DFT results

A Br atom (bonded to Si, and to Ru of the surface; one of 3 alike) of intact adsorbed SiBr4 on (0001) face of ruthenium with 25% of its hcp hollows filled by oxygen in a 2×2 superstructure (coverage 0.99 per nm²) was studied in r2SCAN+rVV10 (remark: at best metastable, as a reacted form is lower), where its bond length Br-Si equals 2.43 Å, its bond length Br-Ru (to the surface) equals 2.78 Å and its height above the adsorbate-free surface's top heavy atom equals 1.5 Å.